ωB97X-D3(BJ) run on reactant complex of the gas-phase protolysis Co(acac)2 + H2O2 → Co(acac)(OOH) + Hacac, quartet; Hacac: acetylacetone (enol), acac: acetylacetonate finished: Co-O distance (bond that the reaction breaks) = 1.94 Å, Co-O Mayer bond order (bond that the reaction breaks) = 0.95, H-O distance (bond that the reaction breaks) = 0.98 Å, H-O Mayer bond order (bond that the reaction breaks) = 0.95, Co-O distance (bond that the reaction forms) = 3.60 Å, Co-O Mayer bond order (bond that the reaction forms) = 0.00
ωB97X-D3(BJ) run on gaseous Co(acac)(CO)⁺, quartet, cation of: (acetylacetonato)(carbonyl)cobalt finished: Co-O distance (center to ligand) = 1.845 Å, Co-C distance (center to ligand) = 2.065 Å, C-Co-O angle = 126 degrees, O-Co-O angle = 100 degrees
ωB97X-D3(BJ) run on gas-phase protolysis Co(acac)2 + CH3CH(CH3)OH → Co(CH3CH(CH3)O)(acac) + Hacac, Hacac: acetylacetone (enol), acac: acetylacetonate finished: Co-O distance (reacting bond in the first reactant) = 1.95 Å, Co-O Mayer bond order (reacting bond in the first reactant) = 0.97, Hirshfeld charge on the Co in the first reactant = 0.43 e, H-O distance (reacting bond in the second reactant) = 0.96 Å, H-O Mayer bond order (reacting bond in the second reactant) = 0.98